Calculated properties

| crystal | space group | case | method | remark | defect formation energy (Ni-rich) [eV] | defect formation energy (Al-rich) [eV] |
|---|---|---|---|---|---|---|
| Ni2Al3 | No. 164 | neutral V_Al, chemical potentials bounded by the elemental phases or spontaneous vacancy formation, competing compounds not considered | DFT (r2SCAN) | not checked against measurements | 2.15 | 3.22 |